Computed values

At the r²SCAN + T-matrix and Boltzmann transport level, a N(i) center in diamond (carbon) (charge +1, defect conc. 1E20 cm-3, w/o free-carrier scattering) (remark: this method missed its lab check on dopants that give free carriers) shows a lattice thermal conductivity at 300 K with defect scattering from force-constant changes only (defect mass neglected) of 490 W/m-K.
According to scalar-relativistic MP2, an isolated B⁰–Fe⁰ atom pair (head-on impact, CM-frame energies, lowest electronic state obtained) (remark: not checked against measurements; far from CCSD(T), as second order isn't enough) has a minimum approach distance at an energy of 1 eV of 1.237 angstrom, a minimum approach distance at an energy of 3 eV of 1.199 angstrom and a minimum approach distance at an energy of 10 eV of 1.031 angstrom.
At the RPBE//rev-vdW-DF2 level, CH2C* → CHC* + H* on Ru(0001) shows an activation energy from the adsorbed reactant of 0.93 eV.
According to hybrid DFT (HSE06), a vacancy of O next to a vacancy of O in Si2N2O [Cmc21] (in its lowest form at each charge) (remark: not checked against measurements) has a relaxation volume (charge state +2, electron reservoir at the VBM) of -6.1 Å3, a relaxation volume in charge state +2 with the Fermi level at the conduction band minimum of 12.4 Å3, a dΔE_f/dε for (001) in-plane biaxial strain (positive in tension), q = +2, εF = 0 at the VBM of 200 meV/% and a formation energy strain slope, uniaxial tension ∥ [100], q = +2, EF − E_VBM = 0 of 230 meV/%.
At the scalar-relativistic MP2 level, an isolated Sb⁰–Lu⁰ atom pair (energies in the center-of-mass system, classical scattering by the repulsive branch of the lowest state identified) (remark: not checked against measurements) shows a diffusion cross section at 100 eV of 5.56 Å².
According to hybrid DFT (HSE06), N on O's site in amorphous In-Zn oxide (In:Zn = 2:1) (at an O site originally bonded to In at 2.09 Å, In at 2.09 Å, In at 2.12 Å, Fermi level at the conduction band minimum, against ½N2 and ½O2) (remark: a learned potential made the glass; not checked against measurements, and a related check on crystals missed; a single hole may be bound too weakly; one site in one model) has a formation energy in charge state 0 of 4.54 eV.
According to r²SCAN+rVV10, the etch step *OH + *OH → *O + H2O(g) (H2O forming from OH and a neighbouring OH; once the site has reacted with 2 HBr) on clean monoclinic HfO2(001) surface (1.06 nm² surface cell) (remark: the surface is metastable, as it has a lower form) has an O-H separation at the saddle point (bond formed in the reaction) of 1.12 angstrom, an O-H separation at the saddle point (bond broken in the reaction) of 1.34 angstrom, an O-Hf interatomic distance at the saddle point, shorter of two bonds the reaction breaks of 2.19 angstrom, an O-Hf interatomic distance at the saddle point, longer of two bonds the reaction breaks of 3.64 angstrom and a lower limit of the imaginary vibrational frequency at the transition state of 171 1/cm.
At the r²SCAN+rVV10//rev-vdW-DF2 level, on-surface decomposition Al(CH3CH(CH2)CH3)* → Al* + CH3CH(CH2)CH3* over Al/Co-terminated CoAl(110) (remark: this method puts whole depositions too far uphill; the slab's lower magnetic state isn't used) shows a reaction energy with each species adsorbed separately of 0.51 eV.
At the ωB97M-V/C-PCM//B3LYP-D4 level, Ge–Ge oxidation in GeH2F–GeH3 (Ge cluster model) by CH3CO3H(aq) (extra explicit H2O: 3, etchant: 1 mol/L, reaction type: multistep oxidation) (remark: this method missed its lab check; the change with temperature is unreliable; probably too high, as this functional overestimates saddles with a long O-O bond; ωB97M-V's barriers for Ge and SiGe are far above those from measured etch rates) shows a log10 k (Eyring, per bond, k in s⁻¹, 80 °C, 1 M etchant) of -8.5.
According to ωB97X-D3(BJ), the transition state of the gas-phase addition MoO2(acac)2 + NH3 → MoO(acac)2(NH2)(OH) (singlet path; acac: acetylacetonate) has a breaking H–N bond length of 1.33 angstrom, a Mayer bond order (MBO) of the H–N bond being broken of 0.38, a distance between the Mo and N atoms of the bond being made of 2.20 angstrom, a Mayer bond order of the forming Mo-N bond of 0.80, a distance between the H and O atoms of the bond being made of 1.15 angstrom and a Mayer bond order of the forming H-O bond of 0.56.
According to r²SCAN-D4/SMD//B3LYP-D4 with no outer waters, 1:1 complex formation in water (ReO2F3(HF) + HF ⇄ ReOF5(H2O)) (remark: not checked against measurements, and ωB97M-V/SMD's mean absolute error on binding constants is 8.1 log units) has a decimal logarithm of the equilibrium constant K at 25 °C of -10.5.
According to DFT-PBEsol, Hf0.5Zr0.5O2 + 6.25 at.% La (cation basis), orthorhombic Pbca, antipolar, with 1.56% of O sites empty to balance the dopant charge (epitaxially strained to the (111) plane of the polar phase at 0% biaxial strain, in its own lowest-energy orientation, single Hf15Zr15La2O63 SQS) (remark: not checked against measurements) has a minimum pseudocubic lattice parameter of 5.038 angstrom, an intermediate edge length of the pseudocubic cell of 5.097 angstrom and a longest pseudocubic lattice parameter of 5.263 angstrom.
At the r²SCAN+rVV10 level, the reaction HF(g) → F(surface) + 1/2 H2(g) on F/Mo(110) with 1.2 F atoms nm⁻² adsorbed on the originally clean surface (0.84 nm² surface cell) (remark: this method missed its lab check) shows an average ΔE of reaction over the coverage range from zero to the present coverage of -1.49 eV.
At the DFT (r2SCAN) level, an O atom (bonded to 1 In and 2 Zn; 3.30 Å from the defect) at an O vacancy (charge 0; the missing O was bonded to 1 In, 2 Ga and 1 Zn; nearest metals Ga at 1.6 Å, Ga at 1.7 Å, Zn at 1.8 Å, In at 2.8 Å and Ga at 3.2 Å) in amorphous multicomponent oxide with In, Ga and Zn cations in a mole ratio of 1:3:6 (remark: such values missed their lab check; a learned potential made the glass; the sign means little, as η is near 1) shows a C_Q(¹⁷O) of -3.80 MHz and a quadrupolar asymmetry parameter ηQ of 0.94.
According to DFT (r2SCAN), fcc Cu Σ9 (114)[1-10] symmetrical tilt grain boundary with Mn impurity (solute concentration at the boundary of 1 atom/1.08 nm²) (remark: only its sign was checked against measurements) has a Rice-Wang ΔW_sep per solute, most favorable free-surface site on either side of the fracture (< 0 embrittling) of 0.06 eV and a ΔW_sep per unit area with the solute on its preferred fracture surface, at the most stable site of 0.01 J m⁻².
According to DFT (r2SCAN), aluminum arsenide (AlAs) [F-43m, no. 216] (under uniaxial tension along [111], all other stress components relaxed) (remark: not checked against measurements) has a nominal tensile strain at the stress maximum of 17.5 %.